Computed values

unsupported (111) thin film of fluorite-structured CeO2 (Fm-3m) with 5 cation layers, biaxial strain ε = +2%, bare surfaces / r²SCAN+rVV10 (remark: not checked against measurements) / avg. bond length (cation layer no. 1 from the surface, top/bottom avg.) 2.358 Å / avg. bond length (cation layer no. 2 from the surface, top/bottom avg.) 2.358 Å / avg. bond length (cation layer no. 3 from the surface, top/bottom avg.) 2.362 Å
unsupported 8-cation-layer (011) slab cleaved from ferroelectric o-ZrO2 (Pca21), P ∥ c, 1 × (O → NH) per face, 38 Å² cell / r²SCAN+rVV10 (remark: not checked against measurements; it may have no barrier to the lower form; only metastable) / bond length averaged over cation layer 1 counting inward from the face toward which the polarization points 2.099 Å / bond length averaged over cation layer 2 counting inward from the face toward which the polarization points 2.151 Å / bond length averaged over cation layer 3 counting inward from the face toward which the polarization points 2.127 Å / bond length averaged over cation layer 4 counting inward from the face toward which the polarization points 2.120 Å / bond length averaged over cation layer 5 counting inward from the face toward which the polarization points 2.130 Å / bond length averaged over cation layer 6 counting inward from the face toward which the polarization points 2.152 Å
free-standing α-Ga2O3 in the corundum structure (R-3c, (10-10) slab, thickness = 10 cation layers), reference cell for hkl: 5.0 × 5.0 × 13.4 Å, adsorbate loading per face: 3 H2O per 67 Å² / r²SCAN+rVV10 (remark: not checked against measurements) / avg. bond length (cation layer no. 1 from the surface, top/bottom avg.) 1.945 Å / avg. bond length (cation layer no. 2 from the surface, top/bottom avg.) 1.973 Å / avg. bond length (cation layer no. 3 from the surface, top/bottom avg.) 1.976 Å / avg. bond length (cation layer no. 4 from the surface, top/bottom avg.) 1.986 Å / avg. bond length (cation layer no. 5 from the surface, top/bottom avg.) 1.983 Å
a free-standing (112) film of 8 cation layers cut from tetragonal (P42/nmc) Hf0.5Zr0.5O2, indexed on a 3.6 × 3.6 × 5.2 Å cell, Hf and Zr in alternate planes, with 1 × (O replaced by 2 Cl) on each face per 37 Å² cell / r²SCAN+rVV10 (remark: not checked against measurements; it may have no barrier to the lower form; only metastable) / layer-averaged bond length for cation layer 1 (layer 1 at the face with the higher vacuum level) 2.170 Å / layer-averaged bond length for cation layer 2 (layer 1 at the face with the higher vacuum level) 2.114 Å / layer-averaged bond length for cation layer 3 (layer 1 at the face with the higher vacuum level) 2.137 Å / layer-averaged bond length for cation layer 4 (layer 1 at the face with the higher vacuum level) 2.136 Å / layer-averaged bond length for cation layer 5 (layer 1 at the face with the higher vacuum level) 2.132 Å / layer-averaged bond length for cation layer 6 (layer 1 at the face with the higher vacuum level) 2.149 Å
a free-standing (0001) film of 6 cation layers cut from wurtzite (P63mc) GaN, 2×2 cell, with 2 × (NH2⁻ added on the positive face and H⁺ added on the negative face) per 35 Å² cell / r²SCAN+rVV10 (remark: not checked against measurements) / bond length averaged over cation layer 1 counting inward from the face toward which the polarization points 1.941 Å / bond length averaged over cation layer 2 counting inward from the face toward which the polarization points 1.933 Å / bond length averaged over cation layer 3 counting inward from the face toward which the polarization points 1.939 Å / bond length averaged over cation layer 4 counting inward from the face toward which the polarization points 1.939 Å / bond length averaged over cation layer 5 counting inward from the face toward which the polarization points 1.938 Å / bond length averaged over cation layer 6 counting inward from the face toward which the polarization points 1.922 Å